Computed values

formula & space group & case & experiment & functional & result \\
\hline
calcite-type InBO3 & R-3c & +2% uniaxial strain along [1-100] & unstrained InBO3 (calcite type, R-3c): band gap = 5.3 eV (powder) & GW (G0W0@PBE) & theoretical energy gap 4.74 eV \\
Fe2Co3Pt & P-3m1 & ε_[0001] = +1.2%, uniaxial & - & DFT (PBEsol) & average volume per atom 11.7 Å³/atom \\
LaCuPb & P63mc & in the unit cell of DyCuPb & - & HSE06 hybrid DFT & theoretical energy gap 0.00 eV \\
CdHg4Se3STe & C2221 & - & - & Stillinger-Weber (force field) & average volume per atom 28.4 Å³/atom \\